Computed values

With r2SCAN, we obtain for NiMnC4N4 in Immm, #71 a highest magnetic moment on any atom of 4.04 Bohr magnetons, a saturation magnetization of 0.00 T and a lowest energy among non-FM spin configurations, referenced to FM of -28 meV per magnetic atom.